{"compound": "Li₄SnO₄", "space_group": "No. 2", "method": "PBEsol", "effective mass of electrons [m₀]": 0.50}